DFT results

- substrate-free Hf₀.₅Zr₀.₅O₂ film 8 cation layers thick, cut parallel to the (201) plane of the antipolar Pbca crystal, orientation given in the axes of a 10.0 × 5.2 × 5.1 Å cell, Hf planes alternating with Zr planes, 3 H₂O per surface, in-plane cell area 75 Å²: r²SCAN+rVV10 (remark: not checked against measurements; sensitive to the arrangement of H) percentage change from bulk in the separation of cation layers 7 and 8 (labelled from the surface whose vacuum level is higher) -6.1 %